Calculated properties

Formula	System	Functional	Remark	Result
layered hexagonal phase of Al0.75Sc0.25N with a lanthanum cation fraction of 16.7%, constrained to stay flat	clamped to the wurtzite phase's (0001) plane at +1% biaxial strain, one quasi-random Al28Sc12La8N48 cell	r2SCAN+rVV10	not checked against measurements	a-axis length 3.397 Å; cell length c 4.857 Å
rock salt GaN with Mg on 12.5% of the cation sites and Zr on 12.5% of the cation sites	stress-free, one quasi-random Ga36Mg6Zr6N48 cell	r2SCAN+rVV10	not checked against measurements	a-axis length 4.288 Å
perovskite BaTiO3 with 5 Hf for Ti in 8 formula units	one quasi-random cell, stress-free, space group Amm2, pseudocubic axes a ≤ b ≤ c	PBEsol	not checked against measurements; its symmetry isn't settled	unit-cell dimension a 4.073 Å; cell parameter along the b axis 4.117 Å; unit-cell dimension c 4.117 Å; volume per formula unit 69.04 Å³; average bond angle at anions shared by neighboring octahedra 176.4 deg; maximum lattice angle deviation from 90° 0.1 deg
fcc Al0.917Mg0.083 with random site occupancy	-	r2SCAN	-	cell parameter a 4.033 Å; mean first-neighbor Al-Al distance 2.846 Å; Al-Mg bond length (average) 2.883 Å; mean first-neighbor Mg-Mg distance 2.881 Å
wurtzite ZnO with Na on 4.17% of the cation sites and compensating vacancies on 2.08% of the O sites	stress-free, one quasi-random Zn46Na2O47 cell	r2SCAN	not checked against measurements	a-axis length 3.254 Å; cell length c 5.227 Å
wurtzite Al0.75Sc0.25N doped with 4.17% In on the cation sites	stress-free, one quasi-random Al34Sc12In2N48 cell	r2SCAN	not checked against measurements	a-axis length 3.237 Å; cell length c 5.055 Å
zinc blende GaN with Mg on 4.17% of the cation sites and Zr on 4.17% of the cation sites	stress-free, one quasi-random Ga44Mg2Zr2N48 cell	PBEsol	not checked against measurements	a-axis length 4.527 Å
polar orthorhombic (Pca21) ZrO2 with In on 3.12% of the cation sites and Nb on 3.12% of the cation sites	stress-free, one quasi-random Zr30InNbO64 cell	LDA	not checked against measurements	a-axis length 5.213 Å; unit-cell edge b 5.013 Å; cell length c 5.030 Å